Formula	Symmetry	Theory	Result
Lu2Si2S7	C2/m, monoclinic	LDA	computed E_g^dir 1.908 eV
CaY2Pt2Au	I4mm	LDA	density of states within about 0.4 eV of the Fermi energy 0.537 states/eV per atom; enthalpy of mixing ΔH_mix from the P4/mmm end members CaY2Au3 and CaY2Pt3 4.991 meV/atom